Formula	Symmetry	System	Theory	Remark	Atomic volume [A^3/atom]
rhombohedral ZrSi4C3Ge2	R3m	at a pressure of 3 GPa	CHGNet 0.3.0 (machine-learned potential)	doubtful: it relaxed to a cell whose proportions differ from the given one's by over 8%	13.9